First-principles data

According to PBEsol+DMFT, rutile VO₂ has a highest long-lived on-site d-electron moment in the paramagnetic (PM) phase of 0.649 μ_B and a largest instantaneous d-electron local moment of 1.572 μ_B.
At the PBEsol+DMFT level, the neutral point defect V_Ni in NiCN₂ (Cmcm) (32 atoms/cell) shows a highest long-lived on-site d-electron moment in the paramagnetic (PM) phase of 1.427 μ_B and a largest instantaneous d-electron local moment of 1.661 μ_B.
According to PBEsol+DMFT, the (10-11) surface of Ta12Cr (R-3m) (4.6 Å film) has a highest long-lived on-site d-electron moment in the paramagnetic (PM) phase of 0.193 μ_B, a largest instantaneous d-electron local moment of 1.915 μ_B and a ratio of the quasiparticle effective mass to the band mass of 1.017.
At the PBEsol+DMFT level, Sc₄Zr₃TiCo₈ (Pm-3m) shows a highest long-lived on-site d-electron moment in the paramagnetic (PM) phase of 0.329 μ_B, a largest instantaneous d-electron local moment of 1.617 μ_B and a ratio of the quasiparticle effective mass to the band mass of 1.519.
At the PBEsol+DMFT level, F substituting for O in MgMnC2O6 (R-3) (1 in 18) shows a highest long-lived on-site d-electron moment in the paramagnetic (PM) phase of 4.875 μ_B and a largest instantaneous d-electron local moment of 4.888 μ_B.
At the PBEsol+DMFT level, the point defect Ni_Mn in Mn₃Co₈Si₅ (Pm-3m) (on 1 of 6 sublattice sites) shows a highest long-lived on-site d-electron moment in the paramagnetic (PM) phase of 3.347 μ_B and a largest instantaneous d-electron local moment of 3.535 μ_B.
At the PBEsol+DMFT level, the BaIrNiAs₂(100) surface (I-4m2) (d_slab = 4.0 Å) shows a highest long-lived on-site d-electron moment in the paramagnetic (PM) phase of 0.068 μ_B, a largest instantaneous d-electron local moment of 0.989 μ_B and a ratio of the quasiparticle effective mass to the band mass of 1.072.
According to PBEsol+DMFT, NbP (P2₁/m) has a highest long-lived on-site d-electron moment in the paramagnetic (PM) phase of 0.095 μ_B, a largest instantaneous d-electron local moment of 1.714 μ_B and a ratio of the quasiparticle effective mass to the band mass of 1.083.
At the PBEsol+DMFT level, a 2D sheet of CoTeI (C2/m) (number of layers: 1) shows a highest long-lived on-site d-electron moment in the paramagnetic (PM) phase of 0.041 μ_B and a largest instantaneous d-electron local moment of 1.339 μ_B.
According to PBEsol+DMFT, the neutral point defect Oᵢ in Sr₂Fe₂OS₂F₂ (I4/mmm) (36 atoms/cell) has a highest long-lived on-site d-electron moment in the paramagnetic (PM) phase of 3.759 μ_B and a largest instantaneous d-electron local moment of 3.795 μ_B.
At the PBEsol+DMFT level, V2S3 (R-3c) shows a highest long-lived on-site d-electron moment in the paramagnetic (PM) phase of 0.589 μ_B, a largest instantaneous d-electron local moment of 1.943 μ_B and a ratio of the quasiparticle effective mass to the band mass of 1.733.
According to PBEsol+DMFT, the FeCo₄Al₃(110) surface (P4/mmm) (d_slab = 6.0 Å) has a highest long-lived on-site d-electron moment in the paramagnetic (PM) phase of 2.546 μ_B and a largest instantaneous d-electron local moment of 2.769 μ_B.
At the PBEsol+DMFT level, HfFeB₄ (Cmmm) shows a highest long-lived on-site d-electron moment in the paramagnetic (PM) phase of 0.215 μ_B and a largest instantaneous d-electron local moment of 1.672 μ_B.
At the PBEsol+DMFT level, the MnRhNiAl(110) surface (F-43m) (d_slab = 8.3 Å) shows a highest long-lived on-site d-electron moment in the paramagnetic (PM) phase of 3.925 μ_B and a largest instantaneous d-electron local moment of 4.022 μ_B.
At the PBEsol+DMFT level, Fe₃CoB₄ (Cm) shows a highest long-lived on-site d-electron moment in the paramagnetic (PM) phase of 0.648 μ_B, a largest instantaneous d-electron local moment of 1.771 μ_B and a ratio of the quasiparticle effective mass to the band mass of 1.816.
At the PBEsol+DMFT level, the point defect Al_Co (site 2 of 4) in Co₃Cu (P-6m2) (4.17% Al doping) shows a highest long-lived on-site d-electron moment in the paramagnetic (PM) phase of 0.921 μ_B and a largest instantaneous d-electron local moment of 1.605 μ_B.